Simulation summary

formula	space group	system	functional	result
B19 TiPt	-	uniaxial strain ∥ [010]: +4.5%	PBEsol+DMFT	largest lasting magnetic moment of any d shell in the paramagnetic regime 0.266 Bohr magnetons; instantaneous d-shell moment (maximum over sites) 1.621 Bohr magnetons; quasi-particle mass in units of the bare band mass 1.223
tetragonal Ti$_{4}$RhCo$_{3}$	P4/mmm	-	DFT (PBEsol)	total magnetic moment per atom 0.18 μB/atom